Calculated properties

Compound	Symmetry	Case	Functional	Remark	Result
gaseous MoF4⁺	-	doublet, cation of: molybdenum tetrafluoride	ωB97X-D3(BJ)	-	Mo-F distance (center to ligand) 1.769 Å; smallest F-Mo-F angle 104 degrees; largest F-Mo-F angle 120 degrees
the gas-phase ion-pair formation e⁻ + MoFCl → MoCl⁺ + F⁻ + e⁻	-	-	CCSD(T)//ωB97X-D3(BJ)	not checked against measurements	thermochemical threshold energy at 0 K 9.90 eV
Si–Si bond cleavage in the silicon cluster model Si(OH)3-SiH3 by HF and H3O⁺ in aqueous solution	-	3 additional explicit water molecules, 1 M preassociated etchant, associative pathway	r2SCAN-D4/SMD//B3LYP-D4	this method missed its lab check	Gibbs energy barrier at 25 °C (largest rise from the reactants or any minimum reached first) 98.8 kJ/mol; log10 of the Eyring rate per bond in s⁻¹ (25 °C, 1 mol/L of preassociated etchant) -4.5
Ru(0001) surface with a 1/4 ML p(2×2) oxygen adlayer in hcp hollow sites	-	N atom (bonded to 2 C) of intact adsorbed 1,2,4-triazole, adsorbed at a surface density of 0.99 × 10¹⁴ per cm²	RPBE ΔSCF on r2SCAN+rVV10 geometries	its lab check passed, but had no case like this	core-level N 1s binding energy (from the Fermi level, calibrated to one measured line) 398.79 eV
surface Al vacancy on C2/m CuAl(100) with Al/Cu termination	-	ideally truncated crystal, lowest-energy surface termination, cell angle beta of 125 degrees	DFT (r2SCAN)	not checked against measurements; its lowest form is Al vacancy plus Cu vacancy plus Cu adatom; this ideal face wouldn't be stable in equilibrium	Vineyard attempt frequency (across [0-10]) 200 THz; magnitude of the saddle's imaginary frequency (across [0-10]) 3.2 THz
single Ru adatom at a B step (with a triangular microfacet) of fcc Co(111)	-	-	RPBE	-	distance to the nearest Co atom (at the step's foot) 2.45 Å; Bader charge (at the step's foot) -0.19 e; magnitude of its Hirshfeld spin moment (at the step's foot) 1.89 μB
tetragonal (P42/nmc) HfO2 with In on 6.25% of the cation sites and Ta on 6.25% of the cation sites	-	stress-free, one quasi-random Hf28In2Ta2O64 cell	DFT (r2SCAN)	not checked against measurements	calculated band gap (counting any defect levels) 4.32 eV
GaN(0001), with three F for every four top Ga atoms	-	etch step *GaF + HF(g) → *GaF-F + H (on 1 N) (HF splitting its H-F bond), site with one N atom initially bonded to four Ga atoms (1.95, 1.95, 1.95, 1.97 Å), 1.05 nm² surface cell	ωB97M-V//r2SCAN+rVV10	not checked against measurements; a higher saddle may lie on the way; a lower path may exist; the polar slab has an unscreened field; the saddle covers only a later part of the step; the saddle covers only part of the step	reverse barrier 0.79 eV
hafnium atom replacing molybdenum in a free-standing 2H-MoSe2 monolayer	-	-	r2SCAN+rVV10	not checked against measurements	formation energy when neutral (from hcp Hf and bcc Mo) -0.60 eV
gaseous TiI	-	name: titanium monoiodide	ωB97X-D3(BJ)	-	zero-point energy 0.017 eV; harmonic wavenumber 268 cm-1
isolated system of one neutral fluorine atom and one neutral calcium atom	-	spin treatment: unrestricted, state: lowest found	scalar-relativistic r2SCAN	-	expectation value of S² (0.4 Å apart) 3.75; expectation value of S² (0.45 Å apart) 3.75; expectation value of S² (0.5 Å apart) 3.75; expectation value of S² (0.6 Å apart) 1.26; expectation value of S² (0.7 Å apart) 0.75; expectation value of S² (0.8 Å apart) 0.75
α-cristobalite SiO2(101) with 2.4 OSiMe3 and 2.4 OH per nm²	-	Cl atom (bonded to C of the surface; accepting an H bond from O) of reacted ClF3 (split into CH3Cl (with CH3 from the slab, with no bond to the surface), CH3F (with CH3 from the slab, with no bond to the surface) and 2 × F (on Si)), coverage 0.61 per nm²	HSE06 ΔSCF on r2SCAN+rVV10 geometries	its lab check passed, but had no case like this; one of several forms of this termination; other products may be lower	core-level Cl 2p3/2 binding energy (from the vacuum level of the adsorbate-free surface, calibrated to one measured line) 204.84 eV
low-density amorphous InGaZnO4 (5.24 g/cm³)	-	O atom (bonded to 1 In and 2 Ga; 2.88 Å from the defect) at an O vacancy holding one H (charge +1; as H on metal; the missing O was bonded to 1 In, 1 Ga and 1 Zn; nearest metals In at 2.1 Å, Zn at 2.4 Å, Ga at 3.3 Å, In at 3.5 Å and Zn at 3.7 Å)	DFT (r2SCAN)	such values missed their lab check; a learned potential made the glass; includes a lasting rearrangement of the glass	quadrupole coupling C_Q of ¹⁷O 5.14 MHz; field-gradient asymmetry η 0.35
RP-structured Ca3Zr2O7	-	(001) film at 0% biaxial strain, space group Cmc21, the ideal Ruddlesden-Popper cell's axes a ≤ b	DFT-PBEsol	not checked against measurements	mean polar displacement of Zr along a 0.043 Å; mean polar displacement of Zr along b 0.043 Å; mean polar displacement of Zr along c 0.000 Å; ionic polarization from formal charges 14.4 μC/cm²
bare monoclinic ZrO2(-111)	-	surface Zr atom (bonded to 6 O, and to Cl of the adsorbate; 1.4 Å below the adsorbate-free surface's top heavy atom; one of 4 alike) beside the adsorbed product of the step HfCl3* → HfCl2* + Cl* (earlier: HfCl4 dissociates at its bond to Cl), coverage 0.75 per nm²	HSE06 ΔSCF on r2SCAN+rVV10 geometries	its lab check passed, but had no case like this; the product may have lower forms; less sure for a transition metal in a compound	core-level Zr 3d5/2 binding-energy shift (relative to the substrate's own line) 0.21 eV
LuAg2	I4/mmm	r2SCAN structure	r2SCAN with spin–orbit coupling	-	mean Fermi velocity 8.20 ×10⁵ m/s
freestanding (01-12)-oriented α-Al2O3 (corundum structure, R-3c) film 8 cation layers thick	-	indexed in a 4.8 × 4.8 × 13.0 Å basis, double-sided HCl adsorption, 1 per side per 24 Å² cell	one-shot HSE06 on r2SCAN+rVV10 orbitals and geometries	not checked against measurements; sensitive to the arrangement of H; the k-mesh can miss a band edge	electron affinity (from the bulk band edge, mean of both faces) 1.79 eV
amorphous indium zinc oxide with an atomic In:Zn ratio of 1:5	-	O atom (bonded to 4 Zn; 3.63 Å from the defect) at interstitial H (charge -1; as H on metal; nearest metals Zn at 1.6 Å, Zn at 1.7 Å, Zn at 2.4 Å, Zn at 2.6 Å and Zn at 3.1 Å)	LAK on r2SCAN geometries	such values missed their lab check; a learned potential made the glass; usually not the lowest form at this charge	quadrupole coupling C_Q of ¹⁷O 1.37 MHz
the gas-phase dissociation HfCl3(NH3) → HfCl3 + NH3	-	-	B2GP-PLYP-D3(BJ)//ωB97X-D3(BJ)	not checked against measurements	bond dissociation energy at 0 K 1.02 eV
gas-phase ion-pair formation e⁻ + Ti(C5Me5)(OMe) → Ti(OMe)⁺ + C5Me5⁻ + e⁻	-	-	B2GP-PLYP-D3(BJ)//ωB97X-D3(BJ)	not checked against measurements	thermochemical threshold energy at 0 K 9.24 eV
HfO2 (polar orthorhombic Pca2₁) doped with Mg on 3.12% of the cation sublattice and charge-balanced by vacancies on 1.56% of O sites	-	(111) layer under equibiaxial strain of +1%, one Hf31MgO63 special quasi-random cell, domain-wall-free polarization reversal through the tetragonal phase	DFT-PBEsol	the same calculation in r2SCAN+rVV10 missed its lab check; the tetragonal structure is distorted; real films switch at far lower fields	intrinsic coercive field from the path's steepest slope (forward) 16.1 MV/cm; intrinsic coercive field from the path's steepest slope (backward) 13.5 MV/cm
a-In–Ga–Zn–O with cation ratio In:Ga:Zn = 2:1:2	-	Ga atom (neighbours O at 1.81, 1.83 and 1.86 Å; H at 1.66 Å; nearest metal Zn at 3.02 Å; 1.63 Å from the defect) at an O vacancy holding one H (charge +1; as H on metal; the missing O was bonded to 1 In, 1 Ga and 1 Zn; nearest metals Ga at 1.6 Å, Zn at 2.0 Å, In at 2.4 Å, Zn at 3.5 Å and Zn at 3.7 Å)	DFT (r2SCAN)	such values missed their lab check; a learned potential made the glass; the sign means little, as η is near 1	quadrupole coupling C_Q of ⁷¹Ga -13.3 MHz; field-gradient asymmetry η 0.95
gas-phase dissociation CF3OCF=CF2⁻ → CF2CFO⁻ + CF3	-	parent molecule: perfluoro(methyl vinyl ether)	ωB97M-V//ωB97X-D3(BJ)	not checked against measurements	dissociation energy at 0 K 0.68 eV
4H-SiC	-	defect pair of a B-on-C substitution and interstitial O, 4H polytype, charge 0, spin 1/2, on the hexagonal site of C, about Cs symmetry, nucleus: C with 4 Si at 1.86 to 1.90 Å, 3.0 Å from the atom with the most spin, mean of 2 alike	r2SCAN on HSE06 geometries	this charge is never the stable one	net spin on the atom (in its Voronoi cell) 0.034 electrons